DFT results

formula	symmetry	case	method	remark	result
(101) surface of α-cristobalite SiO2 with a single-silanol density of 4.9 nm⁻²	-	Al atom (bonded to 3 C, and to O of the surface) of intact adsorbed Al(iPr)3, θ = 0.61 nm⁻²	PBEsol ΔSCF on r²SCAN+rVV10 geometries	its lab check passed, but had no case like this; its calibration, in a metal, may not carry over	Al 2p3/2 binding energy (referenced to the vacuum level of the adsorbate-free surface, calibrated to one measured line) 77.28 eV
sphalerite ZnSe	-	H_i-H_i pair, charge 0, D2d symmetry, local vibrational mode: the 2nd highest of 3, mainly a rattling of the whole H2 molecule, 2-fold degenerate	r2SCAN meta-GGA	-	fraction of the mode's kinetic energy on one of the two H atoms of the defect 0.49; modal KE fraction on the other defect H 0.49
amorphous gallium zinc oxide with an atomic Ga:Zn ratio of 1:2	-	O atom (bonded to 2 Ga and 2 Zn; to 1 Ga and 2 Zn without the defect; 2.61 Å from the defect) at interstitial H (charge -1; as H on metal; nearest metals Zn at 1.7 Å, Ga at 1.7 Å, Zn at 2.7 Å, Zn at 3.0 Å and Zn at 3.1 Å)	LAK on r²SCAN geometries	such values missed their lab check; a learned potential made the glass; usually not the lowest form at this charge	¹⁷O QCC (C_Q) 0.83 MHz
A-type La2O3	-	N_O-Si_La pair, charge -1, spin 1/2, on the O site with 4 La at a mean 2.39 Å, about C1 symmetry, nucleus: Si with 3 O at 1.67 to 1.71 Å, 1 N at 1.70 Å and 1 La at 3.16 Å, part of the defect, 3.92 Å from the atom with the most spin	r²SCAN on HSE06 geometries	this charge is never the stable one; the cell is far too small for this state	N↑ − N↓ in the atom's Voronoi cell 0.004 electrons
the aqueous cleavage of the Si-O bond of Si(CH3)2(OH)-OSiH3 (a cluster model of a low-k organosilicate) by H2F3⁻	-	3 further explicit waters, etchant at 1 mol/L, associative path	B3LYP-D4/C-PCM	this method missed its lab check	ΔG at 25 °C from the lower to the upper of the two points defining the ωB97M-V barrier 80.8 kJ/mol
Ta3N5	Cmcm	K_i	DD-RSH-CAM	-	dNN(K–N) at q = +1 2.51 Å
monoclinic HfO2	-	Sn_Hf-N_i pair, charge +2, spin 1/2, about C1 symmetry, nucleus: O with 1 N at 1.37 Å and 3 Hf at 2.24 to 2.41 Å, 1.37 Å from the atom with the most spin	HSE06 hybrid DFT	-	isotropic hyperfine interaction with the oxygen-17 nucleus -13.6 MHz; ¹⁷O dipolar hyperfine coupling T (A∥ = a_iso + 2T) -20.7 MHz; ¹⁷O quadrupole coupling constant -12.0 MHz; quadrupolar asymmetry parameter ηQ 0.37; N↑ − N↓ in the atom's Voronoi cell 0.105 electrons; site-projected net spin of s character (PAW sphere) 0.002 electrons
p(2×2)-O on Ru(0001) at a quarter monolayer in hcp hollows	-	band of the C-C stretch of CH bonded to two C and Pt (mixed with the bend of CH bonded to two C and Pt; antisymmetric deformation of CH3 bonded to Pt; the highest in wavenumber of 4 such; one mode per cell) at the reacting site after the step Pt(MeCp)Me3 → C9H15Pt* + H* (Pt(MeCp)Me3 dissociates at a C-H bond of the ring's methyl), 1.0 nm² surface cell	rev-vdW-DF2	the product may have lower forms	average length of the stretching bonds 1.413 Å
bixbyite In2O3	Ia-3	Mg_In-Zr_In pair, ground-state configuration in each charge state	HSE06 hybrid DFT	not checked against measurements	ΔEf (q = 0) at a hydrostatic volume change ΔV/V0 = -1.5% -90 meV; ΔEf (q = 0) at a hydrostatic volume change ΔV/V0 = +1.5% 83 meV; E_f(ε) − E_f(0) for charge state q = 0, biaxial strain ε = -2% in the (001) plane, most favorable orientation -137 meV; E_f(ε) − E_f(0) for charge state q = 0, biaxial strain ε = +2% in the (001) plane, most favorable orientation 90 meV; strain-induced shift in formation energy for the lowest-energy defect orientation, uniaxial stress along [110], -1% strain, q = 0 -26 meV; strain-induced shift in formation energy for the lowest-energy defect orientation, uniaxial stress along [110], +1% strain, q = 0 13 meV
Si dangling bond (backed by three O) with P in place of the Si near the interface of SiO2 on Si0.75Ge0.25(001) strained to Si	-	3.6 Å from interface 2 on the amorphous SiO2 side	r2SCAN meta-GGA	one site in one model; not checked against measurements	passivation reaction energy (negative if exothermic) exchanging atoms with black P and Si (Fermi level at mid-gap of Si0.75Ge0.25) 1.07 eV
amorphous 2:1:3 indium-gallium-zinc oxide	-	O atom (bonded to 3 In and 1 Zn; 3.27 Å from the defect) at interstitial H (charge -1; as a hydroxyl; nearest metals Zn at 2.6 Å, Zn at 2.6 Å, In at 2.6 Å, In at 2.8 Å and In at 2.8 Å)	r2SCAN meta-GGA	such values missed their lab check; a learned potential made the glass; it may ionize in a larger cell; metals trap two of the electrons, and in HSE06 such forms are almost never as stable as charge +1; includes a lasting rearrangement of the glass	¹⁷O QCC (C_Q) 3.13 MHz; ηQ 0.44
bond scission in SiHCl3* yielding SiCl3* + H* on Si-terminated NiSi2(111) after adsorption of an additional 15.6 Si atoms nm⁻²	-	supercell area of 1.15 nm²	rev-vdW-DF2	this method missed its lab check on clean surfaces' barriers	activation barrier relative to the adsorbed reactant 0.69 eV; ETS relative to the gas-phase reactant 0.34 eV; ETS(covered) − ETS(clean), both relative to the gas phase 0.22 eV
reaction Hhfac* → hfac* + H* on Al/Cu-terminated θ-CuAl2(101)	-	Hhfac: hexafluoroacetylacetone (enol), hfac: hexafluoroacetylacetonate	r²SCAN+rVV10//rev-vdW-DF2	not checked against measurements; the surface itself rearranges	reaction energy for separately adsorbed reactants and products -0.60 eV
a Si dangling bond (backed by two O and one Si) near the interface of SiO2 on Si(111)	-	1.4 Å into the amorphous SiO2 from interface 1, total charge 0, reaction: Si• + H2 → Si-H + H	RPBE	one path at one site in one model; an end point may not be fully relaxed; the same calculation in HSE06 missed its lab check	asymptotic reaction energy (separated reactants to separated products) 0.95 eV
amorphous In-Ga-Zn oxide (In:Ga:Zn = 2:1:1)	-	Ga atom (bonded to 4 O; 2.84 Å from the defect) at interstitial H (charge -1; as H on metal; nearest metals Ga at 1.6 Å, In at 2.6 Å, Ga at 2.7 Å, Zn at 2.7 Å and Ga at 2.8 Å)	r2SCAN meta-GGA	such values missed their lab check; a learned potential made the glass; usually not the lowest form at this charge	⁷¹Ga NMR quadrupolar coupling parameter C_Q -18.8 MHz; ηQ 0.52
InP (F-43m) with Cl on 3.12% of the P sites (6.1×10²⁰ cm⁻³)	-	periodic array of neutral dopants, at the undoped r2SCAN+rVV10 lattice, site symmetry m	r2SCAN meta-GGA	not checked against measurements; the host is distorted throughout the cell	⟨dNN⟩ around Cl 2.846 Å; min. NN distance of Cl 2.571 Å; largest first-shell Cl–neighbor separation 3.148 Å; distance of Cl from the ideal lattice position 1.11 Å; avg. NN bond length of the replaced host atom (undoped) 2.549 Å; mean lattice strain Δa/a on cell relaxation 0.067 %